SevenNet-l3i5 (machine-learned potential) predicts that MgCd2S3 [P63mc] (at 1.5 GPa) has an average volume per atom of 25 Å³/atom.